* chromium at the Σ5 (310)[001] symmetric tilt grain boundary in fcc rhodium, substituting for Rh 2.3 Å from the boundary plane, one solute atom per 0.91 nm²: DFT (r2SCAN) (remark: this method missed its lab check) energy of the segregated solute minus that of the solute on a substitutional site in bulk Rh -0.01 eV